First-principles data

Within r²SCAN molecular dynamics, a recoiling Ge atom in germanium (Fd-3m, cubic) (primary knock-on atom with 4 bonds to Ge, directed along [-1 -0.48 0.9], 16° from head-on with a bonded neighbor, aimed 0.7 Å wide of the Ge atom 2.4 Å ahead, 144-atom system at 0 K) is found to have a peak kinetic energy of any non-PKA atom (6.91 eV recoil) of 3.8 eV, a peak kinetic energy of any non-PKA atom (8.29 eV recoil) of 4.6 eV, a peak kinetic energy of any non-PKA atom (9.95 eV recoil) of 5.7 eV, a peak kinetic energy of any non-PKA atom (11.9 eV recoil) of 6.9 eV, a peak kinetic energy of any non-PKA atom (13.1 eV recoil) of 7.7 eV and a peak kinetic energy of any non-PKA atom (14.3 eV recoil) of 8.5 eV.
A recoiling Al atom in Al2O3 (corundum structure, bonded to 6 O, 190-atom cell at 0 K, kicked along [1 -0.12 -0.88 -0.05], 38° from pointing at a bonded neighbour, on a line that passes 0.8 Å from the Al atom 2.7 Å ahead) was studied in r²SCAN molecular dynamics, where its peak kinetic energy of any non-PKA atom (11.9 eV recoil) equals 1.7 eV, its peak kinetic energy of any non-PKA atom (14.3 eV recoil) equals 2.2 eV, its peak kinetic energy of any non-PKA atom (17.2 eV recoil) equals 2.9 eV, its peak kinetic energy of any non-PKA atom (20.6 eV recoil) equals 3.7 eV, its peak kinetic energy of any non-PKA atom (24.8 eV recoil) equals 5.0 eV and its peak kinetic energy of any non-PKA atom (29.7 eV recoil) equals 6.4 eV.
Within r²SCAN molecular dynamics, a recoiling Si atom in Si (Fd-3m) (bonded to 4 Si, 144-atom cell at 0 K, kicked along [-0.04 -0.73 1], 35° from pointing at a bonded neighbour, on a line that passes 0.6 Å from the Si atom 3.8 Å ahead) is found to have a peak kinetic energy of any non-PKA atom (20.6 eV recoil) of 4.4 eV, a peak kinetic energy of any non-PKA atom (24.8 eV recoil) of 5.0 eV, a peak kinetic energy of any non-PKA atom (27.1 eV recoil) of 5.2 eV and a peak kinetic energy of any non-PKA atom (29.7 eV recoil) of 5.5 eV.
A recoiling N atom in trisilicon tetranitride (β-Si3N4 structure, on a threefold axis, bonded to 3 Si, 182-atom cell at 0 K, kicked along [-0.73 0.22 0.51 1], 40° from pointing at a bonded neighbour, on a line that passes 0.4 Å from the Si atom 4.3 Å ahead) was studied in r²SCAN molecular dynamics, where its peak kinetic energy of any non-PKA atom (11.9 eV recoil) equals 1.8 eV, its peak kinetic energy of any non-PKA atom (14.3 eV recoil) equals 2.0 eV, its peak kinetic energy of any non-PKA atom (15.7 eV recoil) equals 2.1 eV, its peak kinetic energy of any non-PKA atom (17.2 eV recoil) equals 2.3 eV, its peak kinetic energy of any non-PKA atom (20.6 eV recoil) equals 2.5 eV and its peak kinetic energy of any non-PKA atom (24.8 eV recoil) equals 3.5 eV.
A recoiling Mg atom in magnesium monoxide (Fm-3m, cubic) ([-0.03 0.87 1] knock-on in a 184-atom cell at 0 K, 6-fold coordinated by O, launched 41° from the vector to a bonded neighbour, initial line of flight passing 0.2 Å from the Mg atom 3.0 Å ahead) was studied in r²SCAN molecular dynamics, where its peak kinetic energy of any non-PKA atom (39.1 eV recoil) equals 19.8 eV and its peak kinetic energy of any non-PKA atom (42.8 eV recoil) equals 23.2 eV.
Within r²SCAN molecular dynamics, a recoiling N atom in aluminium nitride (P63mc, hexagonal) (B4 (wurtzite) structure, knock-on atom with 4 bonds to Al, 192-atom box at 0 K, impulse tilted about 3° from one bond and directed towards its other end, 3° from aiming at a first neighbour, at 71° to the c axis, Al atom at forward distance 1.9 Å and lateral offset 0.1 Å) is found to have a peak kinetic energy of any non-PKA atom (35.7 eV recoil) of 23.9 eV, a peak kinetic energy of any non-PKA atom (39.1 eV recoil) of 26.6 eV and a peak kinetic energy of any non-PKA atom (42.8 eV recoil) of 29.6 eV.
A recoiling O atom in hafnium(IV) oxide (monoclinic baddeleyite structure, axes a < b < c, β = 99°, bonded to 4 Hf, 192-atom cell at 0 K, kicked about 3° off the line of one of its bonds, towards that neighbour, 3° from pointing at a bonded neighbour, 53° from the c axis, on a line that passes 0.1 Å from the Hf atom 2.1 Å ahead) was studied in r²SCAN molecular dynamics (remark: the pseudopotentials are a few % off in the closest collision), where its peak kinetic energy of any non-PKA atom (32.6 eV recoil) equals 7.9 eV and its peak kinetic energy of any non-PKA atom (35.7 eV recoil) equals 8.8 eV.
Within r²SCAN molecular dynamics, a recoiling Si atom in ordered Si0.5Ge0.5 (F-43m, cubic) ([1 1 0.17] knock-on in a 144-atom cell at 0 K, 4-fold coordinated by Ge, launched 28° from the vector to a bonded neighbour, initial line of flight passing 0.5 Å from the Si atom 3.9 Å ahead) is found to have a peak kinetic energy of any non-PKA atom (20.6 eV recoil) of 5.1 eV, a peak kinetic energy of any non-PKA atom (22.6 eV recoil) of 5.5 eV, a peak kinetic energy of any non-PKA atom (24.8 eV recoil) of 5.8 eV, a peak kinetic energy of any non-PKA atom (29.7 eV recoil) of 6.5 eV, a peak kinetic energy of any non-PKA atom (35.7 eV recoil) of 7.3 eV and a peak kinetic energy of any non-PKA atom (39.1 eV recoil) of 7.6 eV.